First-principles data

formula & system & theory & remark & result \\
\hline
In$_{2}$O$_{3}$(111) (bixbyite, hydroxylated, bridging OH: 3.4 nm⁻²) & surface In atom (bonded to 5 O; 1.3 Å below the adsorbate-free surface's top heavy atom) beside the adsorbed product of the step O-H* + ZrCp(NMe2)3 → O-Zr(C5H5)(NMe2)2* + HNMe2, areal coverage of 0.56 per square nanometer & PBEsol ΔSCF on r2SCAN+rVV10 geometries & its lab check passed, but had no case like this; its calibration, in a metal, may not carry over; the product may have lower forms & E$_{B}$(In 3d5/2) (adsorbate-free surface E$_{vac}$ = 0, calibrated to one experimental line) 448.34 eV \\
bare InP(110) & surface In atom (bonded to 3 P, and to N of the adsorbate; 0.2 Å below the adsorbate-free surface's top heavy atom; one of 2 alike) beside reacted Sn(NMe2)4 (split into C6H18N3Sn (on In) and C2H6N (on P)), coverage 0.68 per nm² & HSE06 ΔSCF on r2SCAN+rVV10 geometries & its lab check passed, but had no case like this; its calibration, in a metal, may not carry over; other products may be lower & E$_{B}$(In 3d5/2) (adsorbate-free surface E$_{vac}$ = 0, calibrated to one experimental line) 449.20 eV \\
(111) face of silicon in which each topmost atom carries one OH & In atom (in C2H6In; bonded to 2 C, and to O of the surface) of reacted InMe3 (split into C2H7InO (with OH from the slab, with no bond to the surface) and CH3 (on Si)), areal coverage of 0.87 per square nanometer & PBEsol ΔSCF on r2SCAN+rVV10 geometries & its lab check passed, but had no case like this; an idealized termination; its calibration, in a metal, may not carry over; other products may be lower; less sure, as electrons probably drifted into a level that the hole pulls down & E$_{B}$(In 3d5/2) (adsorbate-free surface E$_{vac}$ = 0, calibrated to one experimental line) 450.11 eV \\
hydroxyl-terminated hexagonal La$_{2}$O$_{3}$(0001) with a surface OH density of 10.0 nm⁻² & In atom (in C2H6In; bonded to 2 C, and to 2 O of the surface) of the adsorbed product of the step O-H* + InMe3 → O-InMe2* + CH4, areal coverage of 0.83 per square nanometer & PBEsol ΔSCF on r2SCAN+rVV10 geometries & its lab check passed, but had no case like this; one of several forms of this termination; the surface is metastable, as it has a lower form; its calibration, in a metal, may not carry over; the product may have lower forms; a little less sure, as it converged slowly & E$_{B}$(In 3d5/2) (adsorbate-free surface E$_{vac}$ = 0, calibrated to one experimental line) 448.14 eV \\
clean α-Al$_{2}$O$_{3}$(0001) surface & In atom (bonded to 3 Cl, and to 3 O of the surface) of intact adsorbed InCl3, areal coverage of 0.73 per square nanometer & r2SCAN ΔSCF on r2SCAN+rVV10 geometries & its lab check passed, but had no case like this; its calibration, in a metal, may not carry over & E$_{B}$(In 3d5/2) (adsorbate-free surface E$_{vac}$ = 0, calibrated to one experimental line) 451.24 eV \\
clean Cu(111) & In atom (bonded to 3 Cl, and to 3 Cu of the surface) of intact adsorbed InCl3, areal coverage of 1.14 per square nanometer & r2SCAN ΔSCF on r2SCAN+rVV10 geometries & its lab check passed, but had no case like this; its calibration, in a metal, may not carry over; at best metastable, as a reacted form is lower & E$_{B}$(In 3d5/2) (E$_{F}$ = 0, calibrated to one experimental line) 444.35 eV \\
H-covered Ge(100)-p(2×1) with all dimers doubly occupied (one H per dimer Ge) & In atom (in C2H6In; bonded to 2 C, and to Ge of the surface) of the adsorbed product of the step Ge-H* + InMe3 → Ge-InMe2* + CH4, areal coverage of 0.78 per square nanometer & HSE06 ΔSCF on r2SCAN+rVV10 geometries & its lab check passed, but had no case like this; its calibration, in a metal, may not carry over; the product may have lower forms & E$_{B}$(In 3d5/2) (adsorbate-free surface E$_{vac}$ = 0, calibrated to one experimental line) 449.21 eV \\
bare 4H-SiC(11-20) & In atom (in CH3In; bonded to C, and to C and Si of the surface) of reacted InMe3 (split into CH3In (on C and Si), CH3 (on Si) and CH3 (on C)), coverage 0.93 per nm² & PBEsol ΔSCF on r2SCAN+rVV10 geometries & its lab check passed, but had no case like this; its calibration, in a metal, may not carry over; other products may be lower & E$_{B}$(In 3d5/2) (adsorbate-free surface E$_{vac}$ = 0, calibrated to one experimental line) 449.46 eV \\